Calculated properties

amorphous MoO₃, OH coverage 4.1 nm⁻² (native MoOx model), MoCl5 adsorbed on a full inhibitor layer of pyridine (bound by pyridine → C5H4N* + H*; 2.0 per nm²), surface cell area 1.46 nm² by transition-state theory on optB88-vdW//r²SCAN+rVV10 (remark: not checked against measurements; its electronic state is in doubt; one patch of a glass that a learned potential made; with estimated vibrations) -> Arrhenius activation energy for molecular desorption (400 °C) 2.02 eV, log10[k_des,mol (s⁻¹)] at 250 °C -2.6, log10[k_des,mol (s⁻¹)] at 400 °C 1.8, log10[k_des,mol (s⁻¹)] at 550 °C 4.5
bare (100) face of TiN, reaction LaCp3 → C15H14La* + H* (by C-H scission, on the surface's metal atoms; LaCp3 = tris(cyclopentadienyl)lanthanum) at a full inhibitor layer of butanethiol (bound by BuSH → C4H9S* + ½ H2; 5.6 per nm²), less one molecule per cell,, lateral cell area 1.78 nm², under 10 Pa of gas by transition-state theory on optB88-vdW//r²SCAN+rVV10 (remark: not checked against measurements; from a constrained structure, not a true saddle; the final products' energy is unknown; the inhibitors move aside, over an unknown barrier; the reference layer relaxed to a lower form; with estimated vibrations) -> log10 of net reaction events per site per second at 150 °C, disregarding competing reactions -29.2, log10 of net reaction events per site per second at 250 °C, disregarding competing reactions -23.7, log10 of net reaction events per site per second at 350 °C, disregarding competing reactions -20.1
amorphous SiO₂ film surface with an areal OH density of 4.1/nm², reaction O-H* + TiI4 → O-TiI3* + HI at a full inhibitor layer of (dimethylamino)trimethylsilane (bound by SiMe3(NMe2) + H* → SiC3H9* + C2H7N; 2.8 per nm²), less one molecule per cell,, lateral cell area 1.45 nm², under 10 Pa of gas by transition-state theory on rev-vdW-DF2//r²SCAN+rVV10 (remark: not checked against measurements; one patch of a glass that a learned potential made; the slab has a lower form; with estimated vibrations) -> activation energy for reaction out of the adsorbed state from the Arrhenius equation at 400 °C 0.85 eV, base-10 logarithm of the unimolecular rate constant from the adsorbed state in s⁻¹ at 400 °C 6.6, log10 of the rate constant of the reverse reaction in s⁻¹ at 400 °C 9.9, decadic logarithm of the reaction probability per incident molecule at 400 °C -8.1
bare (110) face of NiAl, reaction HfCp(NMe2)3 → Hf(NMe2)3* + C5H5* (HfCp(NMe2)3 = (cyclopentadienyl)tris(dimethylamido)hafnium), lateral cell area 0.92 nm², under 10 Pa of gas by transition-state theory on r²SCAN+rVV10 (remark: this method missed its lab check on sticking probabilities; a lower path may exist; crowded by its periodic images; with estimated vibrations) -> log10 of the prefactor of the reaction from the adsorbed state in s⁻¹ at 250 °C 13.4, base-10 logarithm of the unimolecular rate constant from the adsorbed state in s⁻¹ at 250 °C -5.7
HfO₂(1̄11) (monoclinic, hydroxylated, terminal OH 2.3/nm², bridging OH 2.3/nm²), reaction MoF6 → MoF5* + F*, surface cell area 1.31 nm² by HSE06-D3(BJ)//r²SCAN+rVV10 (remark: r2SCAN+rVV10 missed its lab check on barriers; a higher saddle may lie on the way; an unconfirmed saddle; includes a rearrangement of the surface; other bonds change too; the adsorbed and transition states count from slightly different forms of the surface; the adsorbed molecule has a nearly broken bond) -> reaction barrier from the adsorbed state 0.97 eV
clean W(110), tetrakis(dimethylamido)hafnium adsorbed on a full inhibitor layer of phenol (bound by phenol → C6H5O* + ½ H2; 2.7 per nm²), less one molecule per cell,, lateral cell area 1.48 nm², under 10 Pa of gas by transition-state theory on rev-vdW-DF2//r²SCAN+rVV10 (remark: not checked against measurements; its electronic state is in doubt; with estimated vibrations) -> log10 of the equilibrium fractional coverage by the intact molecule at 250 °C, ignoring reactions -7.7
clean Ru(0001), bis(ethylcyclopentadienyl)ruthenium adsorbed on a full inhibitor layer of imidazole (bound by imidazole → C3H3N2* + ½ H2; 4.4 per nm²), lateral cell area 1.57 nm², under 10 Pa of gas by transition-state theory on rev-vdW-DF2//r²SCAN+rVV10 (remark: not checked against measurements; with estimated vibrations) -> log10 of the equilibrium fractional coverage by the intact molecule at 250 °C, ignoring reactions -9.6
clean Cu(111), reaction Ru(PhEt)(Et-chd) → Ru(PhEt)* + Et-chd* (Ru(PhEt)(Et-chd) = (1-ethyl-1,4-cyclohexadiene)(ethylbenzene)ruthenium) at a full inhibitor layer of aniline (bound by aniline → C6H6N* + ½ H2; 5.4 per nm²), surface cell area 1.48 nm² by rev-vdW-DF2//r²SCAN+rVV10 (remark: not checked against measurements; a surface atom is drawn up, over an unknown barrier; from a constrained structure, not a true saddle) -> apparent activation energy relative to the separated reactants 3.13 eV, reaction barrier from the adsorbed state 3.76 eV, E_TS(inhibited) − E_TS(uninhibited), each at its best site 2.92 eV
bare c-TaN(100) (distorted), reaction HfCp(NMe2)3 → C11H22HfN3* + H* (by C-H scission, on the surface's metal atoms; HfCp(NMe2)3 = (cyclopentadienyl)tris(dimethylamido)hafnium), lateral cell area 1.54 nm², under 10 Pa of gas by transition-state theory on optB88-vdW//r²SCAN+rVV10 (remark: r2SCAN+rVV10 missed its lab check on sticking probabilities; a structure isn't fully relaxed; its electronic state is in doubt; the ideal slab's distortion is peculiar to this cell; with estimated vibrations) -> log10 of the rate constant of the reverse reaction in s⁻¹ at 250 °C -3.5, decadic logarithm of the reaction probability per incident molecule at 250 °C 0.0
amorphous Si3N4 with 4.3 NH2 and 4.3 NH per nm², reaction N-[C6H12BO2]* + Ru(EtCp)2 → N-Ru(EtCp)* + [C6H12BO2]EtCp (Ru(EtCp)2 = bis(ethylcyclopentadienyl)ruthenium) at a full inhibitor layer of pinacolborane (bound by HBpin + H* → BC6H12O2* + H2; 1.7 per nm²), less one molecule per cell,, 1.16 nm² cell, gas at 10 Pa by transition-state theory on r²SCAN+rVV10 (remark: not checked against measurements; from a constrained structure, not a true saddle; its edge-sharing tetrahedra may be unusually reactive; one patch of a glass that a learned potential made; the final products' energy is unknown; the slab has a lower form; with estimated vibrations) -> log10 of net reaction events per site per second at 150 °C, disregarding competing reactions -61.9, log10 of net reaction events per site per second at 250 °C, disregarding competing reactions -50.3, log10 of net reaction events per site per second at 350 °C, disregarding competing reactions -42.5
amorphous Al₂O₃ film surface with an areal OH density of 7.2/nm², reaction O-H* + WOCl4 → O-WOCl3* + HCl at a full inhibitor layer of (dimethylamino)trimethylsilane (bound by SiMe3(NMe2) + H* → SiC3H9* + C2H7N; 2.7 per nm²), less one molecule per cell,, lateral cell area 1.11 nm², under 10 Pa of gas by transition-state theory on optB88-vdW//r²SCAN+rVV10 (remark: not checked against measurements; one patch of a glass that a learned potential made; the slab has a lower form; with estimated vibrations) -> log10 of net reaction events per site per second at 250 °C, disregarding competing reactions 4.1, log10 of net reaction events per site per second at 400 °C, disregarding competing reactions 4.0, log10 of net reaction events per site per second at 550 °C, disregarding competing reactions 4.0
bare Mo(110), reaction MoO2Cl2 → MoOCl2* + O* at a full inhibitor layer of butanethiol (bound by BuSH → C4H9S* + ½ H2; 5.9 per nm²), less one molecule per cell,, 1.54 nm² cell, gas at 10 Pa by transition-state theory on r²SCAN+rVV10 (remark: not checked against measurements; from a constrained structure, not a true saddle; the adsorbed precursor is ionized, so this holds only at about one per cell; the top may be a constrained point on the way into the layer; with estimated vibrations) -> activation energy for reaction out of the adsorbed state from the Arrhenius equation at 400 °C 0.34 eV, log10 of the prefactor of the reaction from the adsorbed state in s⁻¹ at 400 °C 12.2, base-10 logarithm of the unimolecular rate constant from the adsorbed state in s⁻¹ at 400 °C 9.6
wurtzite CoO(0001) with 5.7 bridging OH per nm² (a model of cobalt's native oxide), reaction O-H* + SiMe2(NMe2)2 → O-SiMe2(NMe2)* + HNMe2 (SiMe2(NMe2)2 = bis(dimethylamino)dimethylsilane), 1.40 nm² cell, gas at 10 Pa by transition-state theory on r²SCAN+rVV10 (remark: this method missed its lab check on sticking probabilities; a lower path may exist; with estimated vibrations) -> log10 of the rate constant of the reverse reaction in s⁻¹ at 250 °C -3.7, decadic logarithm of the reaction probability per incident molecule at 250 °C -8.4
bare (100) face of TiC, reaction Ru(tmm)(CO)3 → C7H5O3Ru* + H* (by C-H scission; Ru(tmm)(CO)3 = tricarbonyl(trimethylenemethane)ruthenium), surface cell area 1.21 nm² by r²SCAN+rVV10 (remark: this method missed its lab check on barriers; a lower, reacted state exists) -> reaction barrier from the adsorbed state 1.66 eV
silicon (100)-(2×1) surface in which every dimer carries one NH₂ group and one hydrogen atom (NH₂ always on the same side of the row), reaction MoOCl4 → MoCl4* + O*, surface cell area 1.18 nm² by HSE06-D3(BJ)//r²SCAN+rVV10 (remark: r2SCAN+rVV10 missed its lab check on barriers; an electron probably moves on adsorption) -> reaction barrier from the adsorbed state 0.88 eV
Ge(100)-(2×1):H with one H per dimer atom, reaction Ge-H* + PH2(tBu) → Ge-tBu* + PH3 (PH2(tBu) = (tert-butyl)phosphine), lateral cell area 1.28 nm², under 10 Pa of gas by transition-state theory on HSE06-D3(BJ)//r²SCAN+rVV10 (remark: r2SCAN+rVV10 missed its lab check on sticking probabilities; from a constrained structure, not a true saddle; with estimated vibrations) -> base-10 logarithm of the unimolecular rate constant from the adsorbed state in s⁻¹ at 250 °C -8.0